Computed values

crystal	symmetry	functional	remark	result
NaMn2CrF8	Cmmm	r2SCAN+U	-	formation energy -3.01 eV atom⁻¹
rhombohedral La7OsCl12	R-3	r2SCAN+rVV10	-	n(Cl 3p) per atom summed over filled states 5.4; occupied Cl 3p band centre relative to the VBM -5.79 eV
Cs3DyY2Se6	C2/m	r2SCAN+rVV10	-	a-axis hole effective mass 0.56 m₀; effective mass of holes in the b direction 0.57 m₀; out-of-plane hole effective mass (⊥ ab) 4.0 m₀
triclinic AgCu2SiF8	P-1	r²SCAN	-	V/N 12.3 Å³/atom
orthorhombic La2Pt8Si	Amm2	r²SCAN	-	reflectance at a wavelength of 450 nm 54 %; reflectance at a wavelength of 550 nm 58 %; reflectance at a wavelength of 633 nm 62 %; reflectance at a wavelength of 650 nm 62 %
tetragonal ScHfCu2	P4/mmm	r²SCAN	-	normalized volume derivative of the magnetic moment, (V/M)(dM/dV) -1.29; K 110 GPa
monoclinic CrAu8Ga2	C2/m	r²SCAN	-	Ga quadrupolar coupling magnitude 18.0 MHz; highest NQR transition frequency for Ga 10.0 MHz
TlCoRhSe3	P21/m	r²SCAN	-	principal component of the electric field gradient at the thallium site 5.87 ×10²¹ V/m²; Tl quadrupolar asymmetry parameter ηQ 0.99; principal component of the electric field gradient at the cobalt site -4.54 ×10²¹ V/m²; Co quadrupolar asymmetry parameter ηQ 0.40; Co quadrupolar coupling magnitude 46.1 MHz; highest NQR transition frequency for Co 9.70 MHz
tetragonal Sr2NiIr3Ga4	P-4m2	r²SCAN	metallic, and in good metals electrons carry most of the heat	ratio of bulk to shear moduli (K/G) 3.18; longitudinal elastic wave velocity (vl) 4.11 km s⁻¹; transverse speed of sound 1.93 km s⁻¹; average elastic wave velocity vm 2.18 km s⁻¹; T_Debye 244 K; amorphous limit of the lattice thermal conductivity 0.63 W/(m·K)
tetragonal MgMnPdPt	I-4m2	r²SCAN	-	plasma energy ħω_p 3.79 eV; r.m.s. Fermi speed 6.17 ×10⁵ m/s; product of electrical resistivity ρ and carrier mean free path λ 22.3 ×10⁻¹⁶ Ω m²; minimum plasma energy ħω_p 3.60 eV; maximum plasma frequency 4.13 eV; best-axis ρλ 18.7 ×10⁻¹⁶ Ω m²
tetragonal MgPtAu2	I-4m2	r²SCAN	-	reflectance at a wavelength of 450 nm 53 %; reflectance at a wavelength of 550 nm 59 %; reflectance at a wavelength of 633 nm 63 %; reflectance at a wavelength of 650 nm 63 %
monoclinic Ag3Ni2RhO6	C2/m	r2SCAN+U	-	mean net atomic charge of Ag from Bader analysis 0.65 e; mean net atomic charge of Ni from Bader analysis 1.35 e; mean net atomic charge of Rh from Bader analysis 1.57 e; mean net atomic charge of O from Bader analysis -1.03 e